First-principles data

Task: estimate the G₀W₀@PBEsol result for Zr2S3Cl in R-3m, #166 (start: PBEsol).
Answer: Z(EF) from PBEsol-based G0W0 0.63, quasiparticle band narrowing at the Fermi energy (G₀W₀ on top of PBEsol) -1 % and width of the occupied bands in PBEsol-based single-shot GW 0.81 eV

Task: estimate the G₀W₀@PBEsol result for InTiNb2O6 in P6_3/mcm, #193 (start: PBEsol).
Answer: Z(EF) from PBEsol-based G0W0 0.6, quasiparticle band narrowing at the Fermi energy (G₀W₀ on top of PBEsol) -4 % and width of the occupied bands in PBEsol-based single-shot GW 0.96 eV

Q: What does G₀W₀@PBEsol give for Ca2TiNbO6 in P2_1/c, #14 (start: PBEsol)?
A: The Z(EF) from PBEsol-based G0W0 is 0.58, the quasiparticle band narrowing at the Fermi energy (G₀W₀ on top of PBEsol) is 10 % and the width of the occupied bands in PBEsol-based single-shot GW is 0.52 eV.